DFT results

MgLaNi2Ga2 (P-3m1) was studied in PET-OMat-S (machine-learned potential), where its elastic stiffness c44 equals 35.97 GPa, its Poisson's ratio (Voigt–Reuss–Hill average) equals 0.304, its polycrystalline P-wave velocity equals 4.502 km/s, its polycrystalline shear wave velocity equals 2.388 km/s and its θ_D from elastic constants equals 301.6 K.

Within DFT-PBEsol, Ba₂ScTiO₆ (Fm3̄m) is found to have an elastic stiffness c44 of 77.10 GPa, a largest on-site spin moment of 0.125 Bohr magnetons, a Poisson's ratio (Voigt–Reuss–Hill average) of 0.267, a polycrystalline P-wave velocity of 6.745 km/s, a polycrystalline shear wave velocity of 3.801 km/s and a θ_D from elastic constants of 530.6 K.

Within MACE-MPA-0 (machine-learned potential), Co₇Ni₂Cu (P3m1) is found to have an elastic stiffness c44 of 69.99 GPa and a Poisson's ratio (Voigt–Reuss–Hill average) of 0.303.

MgLi₂SiSe₄ (I4̄2m) was studied in PET-OMat-S (machine-learned potential), where its elastic stiffness c44 equals 18.10 GPa, its frequency of the highest optical mode at Γ in the computed cell equals 428.9 cm^-1, its Poisson's ratio (Voigt–Reuss–Hill average) equals 0.299, its polycrystalline P-wave velocity equals 4.159 km/s, its polycrystalline shear wave velocity equals 2.227 km/s and its θ_D from elastic constants equals 257.0 K.

Within PET-OMat-S (machine-learned potential), MgCuAs (P3m1) is found to have an elastic stiffness c44 of 7.57 GPa and a Poisson's ratio (Voigt–Reuss–Hill average) of 0.343.

Within MACE-MPA-0 (machine-learned potential), VZrCN (R3̄m) is found to have an elastic stiffness c44 of 64.39 GPa, a Poisson's ratio (Voigt–Reuss–Hill average) of 0.337, a polycrystalline P-wave velocity of 7.580 km/s, a polycrystalline shear wave velocity of 3.762 km/s and a θ_D from elastic constants of 568.1 K.

Ti₄PtZn (P4/mmm) was studied in SevenNet-l3i5 (machine-learned potential), where its elastic stiffness c44 equals 62.05 GPa, its Poisson's ratio (Voigt–Reuss–Hill average) equals 0.376, its polycrystalline P-wave velocity equals 4.878 km/s, its polycrystalline shear wave velocity equals 2.172 km/s and its θ_D from elastic constants equals 287.7 K.

CuSiAsS (R3m) was studied in DFT-PBEsol, where its elastic stiffness c44 equals 36.07 GPa, its Poisson's ratio (Voigt–Reuss–Hill average) equals 0.290, its polycrystalline P-wave velocity equals 5.696 km/s, its polycrystalline shear wave velocity equals 3.099 km/s and its θ_D from elastic constants equals 387.8 K.

Within PET-MAD-S 1.6 (machine-learned potential), ZrPd₅Ag₂ (I4/mmm) is found to have an elastic stiffness c44 of 71.62 GPa, a Poisson's ratio (Voigt–Reuss–Hill average) of 0.324, a polycrystalline P-wave velocity of 4.290 km/s, a polycrystalline shear wave velocity of 2.190 km/s and a θ_D from elastic constants of 288.9 K.

Within MACE-MPA-0 (machine-learned potential), Sc₅IrZn₄ (P4/mmm) is found to have an elastic stiffness c44 of 63.87 GPa, a Poisson's ratio (Voigt–Reuss–Hill average) of 0.255, a polycrystalline P-wave velocity of 4.622 km/s, a polycrystalline shear wave velocity of 2.652 km/s and a θ_D from elastic constants of 333.4 K.

Within PET-OMat-S (machine-learned potential), Nb₈Ni (I4/mmm) is found to have an elastic stiffness c44 of 30.85 GPa, a frequency of the highest optical mode at Γ in the computed cell of 219.6 cm^-1, a Poisson's ratio (Voigt–Reuss–Hill average) of 0.400, a polycrystalline P-wave velocity of 5.225 km/s, a polycrystalline shear wave velocity of 2.137 km/s and a θ_D from elastic constants of 277.1 K.

Hf₄C₂SbAs (P6̄m2) was studied in PET-MAD-S 1.6 (machine-learned potential), where its elastic stiffness c44 equals 129.1 GPa, its Poisson's ratio (Voigt–Reuss–Hill average) equals 0.229, its polycrystalline P-wave velocity equals 4.904 km/s, its polycrystalline shear wave velocity equals 2.909 km/s and its θ_D from elastic constants equals 377.2 K.

Cs2GeCl5Br (I4mm) was studied in MACE-MPA-0 (machine-learned potential), where its elastic stiffness c44 equals 4.71 GPa, its Poisson's ratio (Voigt–Reuss–Hill average) equals 0.204, its polycrystalline P-wave velocity equals 1.993 km/s, its polycrystalline shear wave velocity equals 1.215 km/s and its θ_D from elastic constants equals 122.6 K.

ZrAuCu (I4mm) was studied in MACE-MPA-0 (machine-learned potential), where its elastic stiffness c44 equals 39.75 GPa and its Poisson's ratio (Voigt–Reuss–Hill average) equals 0.416.

Li2RaSnSe4 (I-42m) was studied in PET-MAD-S 1.6 (machine-learned potential), where its elastic stiffness c44 equals 15.25 GPa, its Poisson's ratio (Voigt–Reuss–Hill average) equals 0.328, its polycrystalline P-wave velocity equals 3.392 km/s, its polycrystalline shear wave velocity equals 1.717 km/s and its θ_D from elastic constants equals 186.9 K.

BaMnCoP₂ (I4̄m2) was studied in MACE-MPA-0 (machine-learned potential), where its elastic stiffness c44 equals 47.90 GPa, its Poisson's ratio (Voigt–Reuss–Hill average) equals 0.264, its polycrystalline P-wave velocity equals 5.048 km/s, its polycrystalline shear wave velocity equals 2.858 km/s and its θ_D from elastic constants equals 359.3 K.

HfMoN₂ (P6̄m2) was studied in SevenNet-0 (machine-learned potential) (remark: doubtful: it relaxed to a cell whose proportions differ from the given one's by over 8%), where its elastic stiffness c44 equals 92.15 GPa and its Poisson's ratio (Voigt–Reuss–Hill average) equals 0.389.

CaZnSbH (R3m) was studied in MACE-MPA-0 (machine-learned potential), where its elastic stiffness c44 equals 29.47 GPa and its Poisson's ratio (Voigt–Reuss–Hill average) equals 0.218.

Within PET-OMat-S (machine-learned potential), Y₃NiCu₂Al₃ (P6̄2m) is found to have an elastic stiffness c44 of 55.40 GPa, a Poisson's ratio (Voigt–Reuss–Hill average) of 0.334, a polycrystalline P-wave velocity of 4.849 km/s, a polycrystalline shear wave velocity of 2.422 km/s and a θ_D from elastic constants of 303.7 K.

Within DFT-r2SCAN, Li₂CdSiSe₄ (I4̄2m) is found to have an elastic stiffness c44 of 19.29 GPa, a Poisson's ratio (Voigt–Reuss–Hill average) of 0.310, a polycrystalline P-wave velocity of 3.870 km/s, a polycrystalline shear wave velocity of 2.032 km/s and a θ_D from elastic constants of 234.9 K.

Within SevenNet-l3i5 (machine-learned potential), GaNbO4 (I41md) is found to have an elastic stiffness c44 of 76.08 GPa, a Poisson's ratio (Voigt–Reuss–Hill average) of 0.322, a polycrystalline P-wave velocity of 7.335 km/s, a polycrystalline shear wave velocity of 3.757 km/s and a θ_D from elastic constants of 557.2 K.

Within EAM (force field), Mo₂Al (P3̄m1) is found to have an elastic stiffness c44 of 49.22 GPa, a Poisson's ratio (Voigt–Reuss–Hill average) of 0.322, a polycrystalline P-wave velocity of 5.552 km/s, a polycrystalline shear wave velocity of 2.846 km/s and a θ_D from elastic constants of 371.2 K.

Ba₂Zn (I4/mcm) was studied in SevenNet-l3i5 (machine-learned potential), where its elastic stiffness c44 equals 6.36 GPa, its Poisson's ratio (Voigt–Reuss–Hill average) equals 0.313, its polycrystalline P-wave velocity equals 2.570 km/s, its polycrystalline shear wave velocity equals 1.342 km/s and its θ_D from elastic constants equals 127.3 K.

Ag₃Sb (P6₃/mmc) was studied in MACE-MPA-0 (machine-learned potential), where its elastic stiffness c44 equals 19.22 GPa, its Poisson's ratio (Voigt–Reuss–Hill average) equals 0.388, its polycrystalline P-wave velocity equals 3.228 km/s, its polycrystalline shear wave velocity equals 1.379 km/s and its θ_D from elastic constants equals 170.7 K.